compound & case & theory & remark & result \\
\hline
the gas-phase reaction Hf(vinyl)Cl3 → HfHCl3 + C2H2 & - & PBE0-D3(BJ) & not checked against measurements & ΔH$_{rxn}$ at 298 K 213.1 kJ/mol; ΔrS(298 K, 1 bar) 131 J/(mol K) \\
gas-phase reaction Al(acac)Cl2 → Al(CH3)Cl2 + CH3C(O)CHCO & acac: acetylacetonate & r²SCAN+rVV10//PBE0-D3(BJ) & not checked against measurements & Δ$_{r}$H(298 K) 368.0 kJ/mol \\
gas-phase reaction Al(C2H5)Cl2 → Al(CH2)Cl2 + CH3 & - & RPBE//PBE0-D3(BJ) & not checked against measurements & Δ$_{r}$H(298 K) 315.4 kJ/mol \\
the gas-phase reaction Fe(dmap)3 + H2O → Fe(OH)(dmap)2 + Hdmap & dmap: 1-dimethylamino-2-propoxo & r²SCAN-D4//PBE0-D3(BJ) & not checked against measurements & ΔH$_{rxn}$ at 298 K 9.9 kJ/mol \\
gas-phase ligand exchange Ir(MeCp)(cod) + Al(CH3)3 → Ir(CH3)(cod) + Al(MeCp)(CH3)2 & cod: 1,5-cyclooctadiene & ωB97M-V//ωB97X-D3(BJ) & not checked against measurements & Δ$_{r}$H(298 K) 183.3 kJ/mol; reaction free energy ΔG at 100 °C and 1 bar 175.2 kJ/mol; reaction free energy ΔG at 200 °C and 1 bar 172.6 kJ/mol; reaction free energy ΔG at 300 °C and 1 bar 169.9 kJ/mol; reaction free energy ΔG at 400 °C and 1 bar 167.1 kJ/mol \\
gas-phase reaction Ta(nPr)F4 → TaHF4 + propene & - & CCSD(T)//PBE0-D3(BJ) & not checked against measurements & ΔH$_{rxn}$ at 298 K 129.5 kJ/mol \\
gas-phase reaction In(nBu)Cl2 → InHCl2 + C4H8 & C4H8: 1-butene & ωB97M-V//PBE0-D3(BJ) & not checked against measurements & ΔH$_{rxn}$ at 298 K 108.4 kJ/mol; ΔG (298 K, 1 bar) 61 kJ/mol; ΔG (500 K, 1 bar) 25 kJ/mol; ΔG (700 K, 1 bar) -11 kJ/mol \\
gas-phase protolysis Ru(C2H5)Cp(CO)2 + HCOOH → Ru(HCOO)Cp(CO)2 + C2H6 & - & ωB97M-V//ωB97X-D3(BJ) & this method missed its lab check on transition metals' reaction enthalpies & Δ$_{r}$H(298 K) -56.5 kJ/mol; reaction free energy ΔG at 100 °C and 1 bar -48.8 kJ/mol; reaction free energy ΔG at 200 °C and 1 bar -46.6 kJ/mol; reaction free energy ΔG at 300 °C and 1 bar -44.4 kJ/mol; reaction free energy ΔG at 400 °C and 1 bar -42.2 kJ/mol \\
gas-phase reaction Hf(MeCp)2Me(OMe) → Hf(MeCp)2HMe + HCHO & - & CCSD(T)//PBE0-D3(BJ) & not checked against measurements & ΔH$_{rxn}$ at 298 K 240.0 kJ/mol \\
the gas-phase reaction HfCp(NMe2)3 + H2O → HfCp(NMe2)2(OH) + HNMe2 & - & ωB97M-V//PBE0-D3(BJ) & not checked against measurements & ΔH$_{rxn}$ at 298 K -59.2 kJ/mol; ΔG (298 K, 1 bar) -68 kJ/mol; ΔG (500 K, 1 bar) -75 kJ/mol; ΔG (700 K, 1 bar) -83 kJ/mol \\
the gas-phase reaction Bi(NiPr2)3 → BiH(NiPr2)2 + iPrN=CMe2 & - & r²SCAN-D4//PBE0-D3(BJ) & not checked against measurements & ΔH$_{rxn}$ at 298 K 46.4 kJ/mol \\
gas-phase reaction Rh(Me-amd)(C2H4)2 + NH3 → Rh(NH2)(C2H4)2 + HMe-amd & Me-amd: N,N'-dimethylacetamidinato & CCSD(T)//PBE0-D3(BJ) & not checked against measurements & ΔH$_{rxn}$ at 298 K 138.9 kJ/mol \\
gas-phase reaction C6H5NH2 + Si(OH)3(Si(OH)3) → SiH(OH)3 + Si(OH)3(NHC6H5) & second reactant: a molecular model of an oxygen vacancy, which is an Si-Si bond; surface modeled: silica & CCSD(T)//ωB97X-D3(BJ) & not checked against measurements & Δ$_{r}$H(298 K) -100.1 kJ/mol \\
gas-phase reaction Hf(N(CH3)2)4 + Si(OH)(NH2)3 → Hf(OSi(NH2)3)(N(CH3)2)3 + HN(CH3)2 & second reactant: a molecular model of a silanol on nitride; surface modeled: silicon nitride & PW6B95-D3(BJ)//ωB97X-D3(BJ) & not checked against measurements; the new group bends back onto the metal, which a surface may not allow & Δ$_{r}$H(298 K) -97.8 kJ/mol \\
gas-phase reaction CH3CH2NHCH3 → CH3CH2NH + CH3 & - & optB88-vdW//PBE0-D3(BJ) & not checked against measurements & Δ$_{r}$H(298 K) 326.4 kJ/mol \\
gas-phase protolysis Ir(EtCp)(cod) + N2H4 → Ir(NH2NH)(cod) + EtCpH & EtCpH: 1-ethylcyclopentadiene, cod: 1,5-cyclooctadiene & PW6B95-D3(BJ)//ωB97X-D3(BJ) & the same calculation in ωB97M-V missed its lab check on transition metals' reaction enthalpies & Δ$_{r}$H(298 K) 149.6 kJ/mol \\
gas-phase reaction PH2(OtBu) → PH + tBuOH & - & ωB97M-V//PBE0-D3(BJ) & not checked against measurements & ΔH$_{rxn}$ at 298 K 219.8 kJ/mol; ΔG (298 K, 1 bar) 173 kJ/mol; ΔG (500 K, 1 bar) 141 kJ/mol; ΔG (700 K, 1 bar) 108 kJ/mol \\
gas-phase reaction SiH4 + H2O → SiH3(OH) + H2 & - & CCSD(T)//PBE0-D3(BJ) & - & ΔH$_{rxn}$ at 298 K -69.5 kJ/mol \\
the gas-phase protolysis Mo(N(CH3)2)4 + HCl → Mo(N(CH3)2)3Cl + HN(CH3)2 & - & r²SCAN-D4//ωB97X-D3(BJ) & the same calculation in ωB97M-V missed its lab check on transition metals' reaction enthalpies & Δ$_{r}$H(298 K) -66.1 kJ/mol \\
gas-phase abstraction Si(CH3)3(N(CH3)2) + OH → Si(CH2)(CH3)2(N(CH3)2) + H2O & - & ωB97M-V//ωB97X-D3(BJ) & - & Δ$_{r}$H(298 K) -66.0 kJ/mol; reaction free energy ΔG at 100 °C and 1 bar -70.6 kJ/mol; reaction free energy ΔG at 200 °C and 1 bar -71.7 kJ/mol; reaction free energy ΔG at 300 °C and 1 bar -72.9 kJ/mol; reaction free energy ΔG at 400 °C and 1 bar -74.0 kJ/mol \\
the gas-phase reaction RuF4 → RuF3 + F & - & r²SCAN-D4//PBE0-D3(BJ) & not checked against measurements & Δ$_{r}$H(298 K) 388.5 kJ/mol \\
gas-phase reaction Y(OiPr)3 → Y(OH)(OiPr)2 + propene & - & r²SCAN-D4//PBE0-D3(BJ) & not checked against measurements & ΔH$_{rxn}$ at 298 K 67.8 kJ/mol \\
the gas-phase reaction Al(hfac)I2 → AlI2 + hfac & hfac: hexafluoroacetylacetonate & r²SCAN-D4//PBE0-D3(BJ) & not checked against measurements & Δ$_{r}$H(298 K) 535.3 kJ/mol \\
gas-phase reaction cyclo[CH(CH(CH3)2)CH2CH2CH(CH3)CH2CH2] → cyclo[C(CH3)CH2CH2CH(CH(CH3)2)CH2CH] + H2 & - & ωB97M-V//PBE0-D3(BJ) & not checked against measurements & Δ$_{r}$H(298 K) 109.5 kJ/mol \\
gas-phase reaction WCl5 + Si(OCH3)(OSiH3)3 → W(OSi(OSiH3)3)Cl4 + CH3Cl & second reactant: a molecular model of a methoxy group; surface modeled: silica & PW6B95-D3(BJ)//ωB97X-D3(BJ) & not checked against measurements; strong spin-orbit coupling is left out & Δ$_{r}$H(298 K) -78.2 kJ/mol \\
the gas-phase abstraction SiH(CH3)3 + H → SiH(CH2)(CH3)2 + H2 & - & CCSD(T)//ωB97X-D3(BJ) & - & Δ$_{r}$H(298 K) -12.5 kJ/mol \\
the gas-phase reaction AlH2Br → AlH2 + Br & - & rev-vdW-DF2//PBE0-D3(BJ) & not checked against measurements & Δ$_{r}$H(298 K) 416.8 kJ/mol \\
the gas-phase silylation Cu(P(CH3)3)(acac) + SiH4 → Cu(P(CH3)3)(SiH3) + Hacac & Hacac: acetylacetone (enol), acac: acetylacetonate & PW6B95-D3(BJ)//ωB97X-D3(BJ) & not checked against measurements & Δ$_{r}$H(298 K) 80.3 kJ/mol \\
gas-phase ligand exchange between Ga(CH$_{3}$)$_{3}$ and BCl$_{3}$ to form Ga(CH$_{3}$)$_{2}$Cl and BCl$_{2}$CH$_{3}$ & - & CCSD(T)//ωB97X-D3(BJ) & not checked against measurements & Δ$_{r}$H(298 K) -88.2 kJ/mol \\
gas-phase reaction WOCl4 → WCl4 + O & - & ωB97M(2)//PBE0-D3(BJ) & not checked against measurements & Δ$_{r}$H(298 K) 608.1 kJ/mol \\
the gas-phase reaction La(NEtMe)3 → LaH(NEtMe)2 + MeN=CHMe & - & r²SCAN-D4//PBE0-D3(BJ) & not checked against measurements & ΔH$_{rxn}$ at 298 K 175.2 kJ/mol \\
gas-phase reaction Sc(Me-amd)3 → Sc(CH3NC(CH3)NCH2)(Me-amd)2 + H & Me-amd: N,N'-dimethylacetamidinate & optB88-vdW//PBE0-D3(BJ) & not checked against measurements & Δ$_{r}$H(298 K) 338.6 kJ/mol \\